First-principles data

[r2SCAN+rVV10] GeSe₂ glass, reaction Se-Se + HF → Se-F + H-Se of one molecule with one Se-Se bond, at one 2.36 Å bond picked as typical, with the attacked Se bonded to 1 Se and 1 Ge, and the leaving Se to 1 Ge and 1 Se at an angle of 98° to the bond, with the molecule beside it, before it reacts (remark: a learned potential made the glass): net atomic charge on the attacked Se (Bader) = -0.23 e, Bader charge of the leaving selenium = -0.27 e, net atomic charge of the molecule's F from Bader analysis = -0.79 e, QTAIM charge of the transferred H atom = 0.71 e